Task: estimate the harmonic transition-state theory on r2SCAN+rVV10//rev-vdW-DF2 result for the BF* + H* -> HF* + B* step on the Pt(111) slab (remark: the same calculation in rev-vdW-DF2 missed its lab check on barriers; the saddle is only one stage's, and another may be higher; DFT didn't follow the whole path).
Answer: base-10 logarithm of the per-site forward rate constant in s⁻¹ at 200 °C and unit coverages -14.0, base-10 logarithm of the per-site forward rate constant in s⁻¹ at 300 °C and unit coverages -9.4, base-10 logarithm of the per-site forward rate constant in s⁻¹ at 400 °C and unit coverages -6.1 and log10 k$_{b}$ (s⁻¹ per site, unit coverages) at 300 °C 9.4

Task: estimate the r2SCAN ΔSCF result for the $\mathrm{Al_{Si}}$-$\mathrm{Ni_{i}}$ associate in Si (charge -1, atom: Al with 4 Si at 2.38 to 2.48 Å and 1 Ni at 2.39 Å, part of the defect) (remark: such values missed their lab check, which had only other elements; one k-point can split like atoms by about 0.3 eV).
Answer: ΔE$_{B}$(Al 2p) relative to Al_Si (q = -1) 0.12 eV, initial-state component of the Al 2p XPS chemical shift, referenced to aluminum substituting for silicon in the -1 charge state 0.14 eV and final-state component of the Al 2p CLS (vs. Al_Si with q = -1) -0.02 eV

Q: What does optB88-vdW on rev-vdW-DF2 geometries give for an ordered monolayer of the thiol C7H8S (R-SH → RS* + H*, R = benzyl, H* on a surface anion) on ($\bar{1}$11) face of bare monoclinic ZrO$_{2}$ (molecules packed at 4.51 per nm², 2 to a cell) (remark: this kind of calculation missed its lab check; such changes were mostly too negative; protons moved, so the layer isn't quite the equation's product)?
A: The WF shift vs. uncoated substrate (flat-band vacuum-level step) is -1.26 eV.

Q: What does r2SCAN on HSE06 geometries give for the $\mathrm{Nb_{Hf}}$-$\mathrm{Si_{Hf}}$ associate in monoclinic HfO$_{2}$ [P2$_{1}$/c, monoclinic] (charge -2, spin 1/2, about C1 symmetry, nucleus: O with 1 Si at 1.70 Å and 2 Hf at 2.11 to 2.15 Å, 4.55 Å from the atom with the most spin) (remark: may be spin-contaminated)?
A: The ¹⁷O quadrupole coupling constant is 2.28 MHz and the net spin within the atom's Voronoi cell is -0.041 electrons.

Q: What does LAK on r2SCAN geometries give for a Ga atom (bonded to 4 O; 3.47 Å from the defect) at an O vacancy (charge 0; the missing O was bonded to 3 Ga; nearest metals Ga at 1.5 Å, Ga at 1.7 Å, Ga at 2.5 Å, Ga at 3.3 Å and Ga at 3.5 Å) in amorphous In-Ga-Zn oxide (In:Ga:Zn = 1:4:1) (remark: such values missed their lab check; a learned potential made the glass)?
A: The ⁷¹Ga quadrupolar coupling constant C_Q is 13.2 MHz.

Task: estimate the HISS result for Ga on Si's site near the interface of Si3N4 on the polar faces of Al0.25Ga0.75N (4.0 Å into the amorphous Si3N4 from interface 1, the metal face, (0001), of Al0.25Ga0.75N against Si3N4, at a site bonded to 4 N, Fermi level at the VBM of Al0.25Ga0.75N, against α-Ga and Si) (remark: one site in one model; its rebonding leaves an atom further out short of a bond; a hybrid's energy for a metal is a doubtful reference; not checked against measurements).
Answer: formation energy of the defect with charge q = +1 2.76 eV

Task: estimate the PBEsol ΔSCF on HSE06 geometries result for an O atom (bonded to 2 Si at 1.63 to 1.65 Å with an angle of 124°; 2.6 Å from the defect's centre; 5.9 Å into the amorphous SiO2 from the interface) at an O vacancy (charge 0; 3.4 Å into the amorphous SiO2 from the interface) in a stack of SiO$_{2}$ layer on the (110) surface of silicon (remark: atoms' shifts narrowly missed their lab check; one small model of the interface).
Answer: core-level shift (CLS) of O 1s from its mean binding energy inside the pristine (defect-free) amorphous SiO$_{2}$ -0.25 eV, initial-state term of the O 1s XPS chemical shift, measured from the mean peak position within the amorphous SiO$_{2}$ layer of the model without the defect 0.03 eV and O 1s binding energy shift arising from final-state effects, relative to the average line inside the amorphous SiO$_{2}$ in the absence of the defect -0.28 eV

Q: What does r2SCAN+rVV10//rev-vdW-DF2 give for the reaction Ni(tmeda)Cl2(g) + 3 Al(CH3)3(g) → NiAl(s) + 2 Al(CH3)2Cl(g) + tmeda(g) + 5 CH3(g) (tmeda: tetramethylethylenediamine) (remark: this method missed its lab check, putting depositions too far uphill)?
A: The ΔE$_{rxn}$ (electronic) is 5.71 eV, the free energy of reaction, ΔG$_{r}$, at 200 °C and a partial pressure of 1 bar for each gas is 2.39 eV, the free energy of reaction, ΔG$_{r}$, at 300 °C and a partial pressure of 1 bar for each gas is 1.81 eV and the free energy of reaction, ΔG$_{r}$, at 400 °C and a partial pressure of 1 bar for each gas is 1.23 eV.

Q: What does harmonic transition-state theory on RPBE//rev-vdW-DF2 give for the fragmentation of surface-bound Si$_{3}$H$_{8}$ into SiH$_{3}$SiH$_{2}$ and SiH$_{3}$ adsorbates on Si-terminated NbSi$_{2}$(10$\bar{1}$2) after preadsorption of 9.1 × 10¹⁴ Cl atoms/cm² (slab cell with a surface area of 1.53 nm²) (remark: the layer has a lower arrangement that the search missed; the surface itself rearranges; the layer rearranges into a higher form than its reference, and a lower one may exist; the search may have missed a lower arrangement of the layer; may include a further rebuilding of the surface; getting through the layer probably has a higher barrier; only an estimate, as no saddle converged)?
A: The log10(reaction probability per collision from the gas) at 300 °C, site blocking by the layer ignored is -32.0.

Q: What does r²SCAN give for the $\mathrm{F_{O}}$-$\mathrm{Si_{Y}}$ associate in cubic O$_{3}$Y$_{2}$ [Ia$\bar{3}$, cubic] (defect charge -2, C1 point symmetry) (remark: the structure may be metastable in r2SCAN)?
A: The ⟨d(Si–O)⟩ over 2 O neighbors of the defect Si is 1.774 Å, the ⟨d(F–Y)⟩ over 2 Y neighbors of the defect F is 2.202 Å and the net μ$_{spin}$ is 0 μB.

Task: estimate the LAK ΔSCF on r2SCAN geometries result for the O atom (of those within 4 Å) whose 1s level changes most at an O vacancy (charge +2) in a-InGaZnO$_{4}$ obtained at a quenching rate of 3 K ps⁻¹ (remark: not checked against measurements; a learned potential made the glass; without the cell's charged background, about 0.2 eV higher per unit of positive charge; some sites aren't minima in HSE06; some sites include a lasting rearrangement of the glass).
Answer: mean O 1s core-level binding-energy shift over 38 sites (relative to the O mean in the defect-free film) 0.33 eV, lowest O 1s core-level shift among 38 sites, relative to the mean O 1s binding energy of the defect-free film -0.43 eV, O 1s chemical shift with respect to the average O 1s binding energy in the defect-free film, highest of 38 sites 1.24 eV, chemical shift of the O 1s binding energy with respect to its average in the defect-free film, averaged over the 4 O atoms bound to 2 In and 2 Ga 0.36 eV, ΔE$_{B}$(O 1s) relative to the O average in the defect-free film (mean of the 5 sites coordinated to 2 In, 1 Ga and 1 Zn) 0.35 eV and O 1s core-level shift (CLS) averaged over the 3 sites with 3 In as bonded neighbours and referenced to the mean O binding energy in the defect-free film -0.03 eV

Task: estimate the HSE06 ΔSCF on r2SCAN geometries result for an O atom (neighbours Ga at 1.83 Å (which has 4 O), Zn at 1.96 Å (4 O), Zn at 2.10 Å (5 O), Zn at 2.19 Å (3 O); 2.8 Å from the defect) at interstitial H (charge -1; as H on metal; nearest metals Zn at 1.6 Å, Zn at 1.6 Å, Ga at 2.7 Å, Ga at 3.0 Å and Ga at 3.4 Å) in amorphous Ga-Zn oxide (Ga:Zn = 1:1) (remark: not checked against measurements; a learned potential made the glass; usually not the lowest form at this charge; includes a lasting rearrangement of the glass; without the cell's charged background, about 0.2 eV higher per unit of positive charge).
Answer: oxygen 1s core-level binding energy minus its mean value in the film without defects 0.22 eV

Task: estimate the DD-r2SCAN result for the $\mathrm{Be_{Al}}$-$\mathrm{Vac_{N}}$ associate in AlN (aluminum nitride) (lowest-energy configuration for each charge state) (remark: not checked against measurements).
Answer: (+/0) CTL above the VBM 2.24 eV, linear pressure coefficient of ε(+1/0) − E$_{VBM}$ -23 meV/GPa and d(E$_{C}$ − E$_{T}$)/dp, +1/0 level 67 meV/GPa

Q: What does r2SCAN molecular dynamics give for one impact of a neutral 50 eV Ar atom on pristine (100)-oriented Si$_{0.5}$Ge$_{0.5}$ surface with p(2×2)-ordered asymmetric dimers (55° off-normal incidence, trajectory 1.65 Å from an outermost Ge and 1.99 Å from Ge 1.5 Å beneath the top, 0 K substrate, depths referenced to the uppermost host atom, positive downward, negative above it) (remark: one trajectory, not a mean)?
A: The slab kinetic energy at 0.8 fs is 0.00 eV, the slab kinetic energy at 5 fs is 0.00 eV, the slab kinetic energy at 9.2 fs is 0.00 eV, the slab kinetic energy at 13.4 fs is 0.02 eV, the slab kinetic energy at 17.8 fs is 0.17 eV and the slab kinetic energy at 22.2 fs is 0.84 eV.

Task: estimate the HSE06 result for LuAlSi [Cmcm] (remark: not checked against measurements).
Answer: ballistic conductance per unit area across the (111) plane 0.455 ×10¹⁵ S/m² and ballistic conductance per area, mean over all planes 0.402 ×10¹⁵ S/m²

Task: estimate the r²SCAN result for monoclinic (P21/c) HfO2 with Y on 6.25% of the cation sites and P on 6.25% of the cation sites (stress-free, one quasi-random Hf28Y2P2O64 cell) (remark: not checked against measurements).
Answer: smallest pseudocubic lattice constant 5.158 Å, intermediate-length cell edge in the pseudocubic setting 5.166 Å and length of the longest pseudocubic cell edge 5.368 Å

Q: What does HSE06 give for F on O's site next to a vacancy of O in hexagonal La2O3 [P-3m1] (charge -1, spin 1, on the O site with 6 La at a mean 2.73 Å and the O site with 4 La at a mean 2.39 Å, about Cs symmetry, nucleus: La with 7 O at 2.36 to 2.78 Å, 5.37 Å from the atom with the most spin, mean of 2 alike)?
A: The net spin within the atom's Voronoi cell is 0.021 electrons, the spin-up minus spin-down p occupation in the atom's PAW sphere is 0.001 electrons, the d contribution to the site's PAW-sphere spin magnetisation is 0.008 electrons and the f-orbital spin population in the atom's PAW sphere is 0.003 electrons.

Task: estimate the r2SCAN+rVV10 result for one Co adatom on 0.25 ML O/Cu(100) (remark: this method missed its lab check on metal adatoms; the added element's arrangement is assumed).
Answer: atomic adsorption energy with respect to the isolated atom (negative means binding) -3.982 eV

Q: What does binary-encounter-Bethe (BEB) theory on G0W0 levels//ωB97X-D3(BJ) give for gaseous SnF2Cl2 (name: dichlorodifluorotin) (remark: this method missed its lab check)?
A: The peak value of the total electron ionisation cross-section Q$_{ion}$ is 11.3 Å².

Task: estimate the rev-vdW-DF2//r2SCAN+rVV10 result for the etch step (*NH)SiF(CH3)2 + HCl(g) → *NH2 + SiClF(CH3)2(g) (HCl breaking the last Si-N back bond) on α-cristobalite SiO$_{2}$(101) surface with 4.9 single silanols/nm² (A$_{cell}$ = 1.63 nm²) (remark: not checked against measurements; a proton is already shared or passed in the adsorbed state).
Answer: energy of adsorption before reaction (negative = favourable) -0.59 eV

Q: What does RPBE//rev-vdW-DF2 give for RuF5 on RuAl(100) with Al termination and an Ru precoverage of 22.3 per nm² (A = 1.07 nm²) (remark: the same calculation in rev-vdW-DF2 missed its lab check on clean surfaces; the layer rearranges into a lower form than its reference; an adsorbed state may be short-lived; it may split as it lands; the layer has a lower arrangement that the search missed; the layer is metastable)?
A: The adsorption energy, with more negative values meaning stronger binding is -4.64 eV and the adsorption energy penalty vs. the clean surface (positive = weaker binding) is 3.13 eV.

Q: What does RPBE give for diffusion of the pair of substitutional Cl and a vacancy on Si sites along the coincidence interface of Si-terminated CoSi2(111) with β-Si3N4(0001) (4:1 coincidence cell, rotation angle 0°, Si$_{3}$N$_{4}$ strained by -1.2% and -1.2%) (remark: the same calculation in r2SCAN missed its lab check; an idealized interface; depends on the coverage, as the cell is narrow)?
A: The [$\bar{1}$01] migration barrier is 2.33 eV, the [1$\bar{2}$1] migration barrier is 2.33 eV, the migration barrier along the easiest direction, referenced to bulk is 0.72 eV and the migration barrier in the easiest direction minus the bulk's, plus the segregation energy is -0.74 eV.

Task: estimate the DD-RSH-CAM result for the $\mathrm{C_{F}}$ defect in fluorite CaF$_{2}$ (remark: the host's gap may be too wide).
Answer: (2−/3−) CTL above the VBM 12.64 eV and (2−/3−) CTL below the CBM 0.70 eV

Task: estimate the DD-PBE0 on HSE06 geometries result for the $\mathrm{Al_{Si}}$-$\mathrm{B_{C}}$ associate in beta-CSi (3C polytype, charge -1, spin 1/2, about C3v symmetry, nucleus: Si with 4 C at 1.86 to 1.90 Å, 4.89 Å from the atom with the most spin, mean of 3 alike).
Answer: net spin within the atom's Voronoi cell 0.007 electrons

Task: estimate the r²SCAN result for an In atom (neighbours O at 2.11, 2.13, 2.25, 2.26, 2.27 and 2.50 Å; nearest metal Ga at 3.10 Å; 4.33 Å from the defect) at an O vacancy holding one H (charge 0; as H on metal; the missing O was bonded to 4 Ga; nearest metals Ga at 1.7 Å, Ga at 2.0 Å, Ga at 2.1 Å, Ga at 2.1 Å and Ga at 3.3 Å) in amorphous In-Ga-O with In:Ga = 1:2 (remark: not checked against measurements; a learned potential made the glass; this method's Ga and In couplings were 30 to 70% too small in two measured radicals; the isotropic part lacks core polarization; this form is never the stable one in HSE06).
Answer: Fermi contact term for ¹¹⁵In 189 MHz, principal value of A(¹¹⁵In) with the smallest magnitude 186 MHz, A$_{mid}$(¹¹⁵In) (hyperfine principal value of intermediate magnitude) 186 MHz and ¹¹⁵In A-tensor principal value (largest by absolute value) 197 MHz

Q: What does r²SCAN give for the $\mathrm{Te_{As}}$-$\mathrm{H_{i}}$ associate in AlAs (aluminum arsenide) (charge 0, atom: As with 4 Al at 2.43 to 2.46 Å, 3.0 Å from the defect)?
A: The ground-state q$_{Bader}$(As) is -2.00 e and the As Bader charge variation ΔQ with respect to the perfect lattice is -0.01 e.

Task: estimate the HSE06 result for a V_N–F complex near the pseudomorphic Al$_{0.25}$Ga$_{0.75}$N/GaN(0001) interface (1.6 Å into the Al0.25Ga0.75N from interface 2, the N face, (000-1), of GaN against Al0.25Ga0.75N) (remark: one site in one model; this method missed its lab check).
Answer: a$_{iso}$ (69Ga, atom with the most spin, q = +1) 1215.9 MHz

Task: estimate the LAK on r2SCAN geometries result for an O atom (bonded to 1 Ga and 3 Zn; 2.73 Å from the defect) at interstitial H (charge +1; as a hydroxyl; nearest metals Zn at 2.4 Å, Ga at 2.4 Å, In at 2.4 Å, Zn at 2.6 Å and In at 2.7 Å) in amorphous In-Ga-Zn oxide (In:Ga:Zn = 2:1:3) (remark: such values missed their lab check; a learned potential made the glass; includes a lasting rearrangement of the glass).
Answer: C_Q(¹⁷O) 2.33 MHz

Task: estimate the r2SCAN on HSE06 geometries result for the $\mathrm{Mo_{Ti}}$ defect in rutile O$_{2}$Ti [P4$_{2}$/mnm, tetragonal] (charge +1, spin 1/2, about Cs symmetry, nucleus: Ti with 6 O at 1.91 to 2.02 Å, 2.99 Å from the atom with the most spin, mean of 2 alike) (remark: not checked against measurements; its structure isn't quite that of the measured centre).
Answer: C$_{Q}$(⁴⁷Ti) -17.4 MHz

Q: What does LAK on r2SCAN geometries give for a Ga atom (bonded to 4 O; to 5 O without the defect; 2.67 Å from the defect) at interstitial H (charge -1; as a hydroxyl; nearest metals Ga at 2.4 Å, In at 2.5 Å, Ga at 2.7 Å, Zn at 2.7 Å and In at 2.7 Å) in amorphous oxide with a metal composition of In:Ga:Zn = 2:1:1 (remark: such values missed their lab check; a learned potential made the glass; metals trap two of the electrons, and in HSE06 such forms are almost never as stable as charge +1; includes a lasting rearrangement of the glass)?
A: The ⁷¹Ga quadrupolar coupling constant C_Q is 10.2 MHz.

Q: What does RPBE-D3//r2SCAN+rVV10 give for acetylacetone (enol) adsorbed on fluorinated α-Al2O3(1-102), with 8.2 terminal F and 8.2 bridging F per nm² (adsorbed without dissociation, 0.82/nm²) (remark: not checked against measurements; the surface is metastable, as it has a lower form; a bond of the surface opens)?
A: The E$_{ad}$ (negative values indicate attraction to the surface) is -2.16 eV.

Q: What does PBEsol give for Ru-for-Cu substitution at the coincidence-site-lattice interface of θ-CuAl$_{2}$(001) (Al-terminated) and α-quartz SiO$_{2}$(0001) (O-terminated) (one impurity atom per 1.08 nm², near-coincidence match of 3:5 surface cells, in-plane rotation 15°, misfit accommodated by straining SiO$_{2}$ 3.5% and -0.4%) (remark: not checked against measurements; an idealized interface, with no sites tried inside the SiO2; the partner has distorted)?
A: The solute segregation energy to the energetically preferred site from a substitutional site in bulk CuAl$_{2}$ (negative if bound) is -0.73 eV.